Simulation summary

At the HSE06 level, a melilite-type Be2Nd2SiO7(100) slab (thickness t = 3.7 Å) shows an electron affinity of 1.6 eV.
According to SCAN+rVV10, a MgMn2F6(0001) slab (R-3) (thickness t = 10.1 Å) has a largest spin moment on one atom of 4.615 μB.
At the r2SCAN level, a neutral missing calcium atom (next to 10 Ca and 2 Mg) in Ca5Mg (P-62m) (Mg-rich limit, 36-atom supercell) shows a formation energy of 1.0 eV.
According to PBEsol, arsenic on the tellurium site in Rb5NaO2Te (P4/mmm) (1 out of 4) has a net spin moment of the cell of 1 μB and a largest spin moment on one atom of 0.633 μB.
According to r2SCAN, a neutral palladium-on-rhodium antisite in Rh2Pd7 (P-31m) (supercell of 27 atoms) has a density of states within about 0.4 eV of the Fermi level of 1.697 states/eV per atom.
At the HSE06+D3(BJ) level, a sheet of BiSbSe3 (Pmn21) (3 layers) shows a calculated band gap of 1.3 eV.
According to HSE06, a Pb5SnTe6(010) slab (C2/m) (thickness t = 6.8 Å) (remark: doubtful: it includes the strain energy of another functional's geometry) has a surface energy of 0.4 J/m2.
At the HSE06 level, a neutral missing selenium atom (next to 6 Pb) in Pb2CdSe3 (P-3m1) (24-atom supercell, referenced to the pure elements) shows a formation energy of 2.4 eV.
According to r²SCAN+D3(BJ), a neutral missing zinc atom (site 1 of 2) in TaPd5Zn4 (P4/mmm) (40-atom supercell, referenced to the pure elements) has a formation energy of 1.7 eV.
According to r²SCAN+D3(BJ), a neutral missing ruthenium atom (next to 4 Al, 3 Ta and 1 Ti) in Ti2TaRu6Al3 (P-3m1) (36-atom supercell, referenced to the pure elements) has a formation energy of 2.8 eV.
At the BLYP level, rhenium on the yttrium site in fergusonite YNbO4 (C2/c) (1 out of 8) (remark: doubtful: it includes the strain energy of another functional's geometry) shows a substitution energy of 10.1 eV.
According to r2SCAN, Zr4TiAl3 (Fmmm) has a density of 5.215 g/cm³, a mean distance to the nearest neighbour of 2.943 Å, a lattice constant a of 6.299 Å, a lattice constant b of 7.848 Å, a lattice constant c of 12.72 Å and a mean distance from Ti to its 12 nearest neighbours of 3.036 Å.
According to r2SCAN, bromine on the fluorine site (3-fold site) in Rb3LuF6 (C2/m) (1 out of 18) has a substitution energy of 2.3 eV.
According to r2SCAN, Ti3VS8 (Immm) has a mean distance from V to its 6 nearest neighbours of 2.374 Å.
According to PBEsol, the (110) surface of FrRbMnF6 (F-43m) (9.4 Å film) has an electron affinity of 4.5 eV.
According to PBEsol, vanadium on the molybdenum site (site 3 of 3) in HfMoN2 (P312) (1 out of 9) has a substitution energy of -0.7 eV.
At the PBEsol level, a neutral Ca interstitial in CaLa3Te4 (Cmmm) (32-atom cell, from the pure elements) shows a formation energy of 2.8 eV.
According to LDA+SOC, a CoPtZn2(110) slab (Fm-3m) (thickness t = 4.2 Å) has a work function of 4.9 eV.
According to PET-OMat-S (machine-learned potential), nickel on the platinum site in Sc4RhPt2Pd (R-3m) (1 out of 8) has a substitution energy of 1.6 eV.
According to HSE06, mercury on the gold site in Pd2AuZn (P4/mmm) (1 out of 8) has a substitution energy of -0.5 eV.
According to r2SCAN, Nb3VO8 (Pm) (remark: doubtful: the cell and its end members may not have kept one structure) has an energy of mixing from VO2 and NbO2 in the Pnma structure of -77.95 meV/atom.
According to PET-OMAD-S (machine-learned potential), Sn2Zr3Se8 (C2/m) has a volume of 27 Å³/atom.
At the HSE06 level, Li4ZrTiO6 (C2) (remark: doubtful: it includes the strain energy of another functional's geometry) shows an energy of mixing from Li2TiO3 and Li2ZrO3 in the C2/c structure of 5.863 meV/atom.
According to PBEsol, Heusler ZrPd2In has a density of states within about 0.2 eV of the Fermi level of 0.662 states/eV per atom and a mean Fermi velocity of 4.133 10⁵ m/s.